First-principles data

With r2SCAN, we obtain for NbCo4Ru in F-43m a shear modulus of elasticity of 98.8 GPa, an elastic modulus (E) of 259 GPa, a Poisson's ratio of 0.31, a crystal density of 9.65 g cm⁻³, a bulk modulus of 230 GPa and a universal elastic anisotropy index of 0.02.

Calculations on Na2AuInCl6 in P1 with r²SCAN+rVV10 yield a per-atom electron population of the occupied Au(5d) states of 9.6, a centre of gravity of the occupied Au 5d states with respect to the top of the valence band of -1.55 eV, a per-atom electron population of the occupied In(5s) states of 0.8, a centre of gravity of the occupied In 5s states with respect to the top of the valence band of -6.68 eV, a per-atom electron population of the occupied In(5p) states of 1.4 and a per-atom electron population of the occupied Cl(3p) states of 5.5.

With r²SCAN+rVV10, we obtain for KPu4S8 in C2/m a ΔH_f of -1.77 eV/atom.

With r2SCAN, we obtain for NaMg4As3 in R-3m an effective mass of holes in the a–b plane of 0.81 m₀ and a hole effective mass along c of 3.5 m₀.

With r²SCAN shifted to the HSE06 gap, we obtain for AgCu2PS4 in Pmn21 a refractive index in the long-wavelength limit of 2.66, a clamped-ion dielectric permittivity ε(∞) of 7.09, a real part of the complex refractive index at 589 nm of 2.87, an optical birefringence (λ → ∞) of 0.051, a Δn at 589 nm of 0.064 and a direct optical absorption onset E_onset at 1 μm⁻¹ of 2.68 eV.

With r2SCAN, we obtain for Lu2Mo3O12 in P-421m a bulk modulus K of 71 GPa.

With r²SCAN+rVV10, we obtain for C10H7O5W in P-1 a VB1–VB2 splitting of 0.02 eV.

Calculations on C13H18BF4NO2 in P21 with r²SCAN+rVV10 yield an electron effective mass of 3.20 m₀.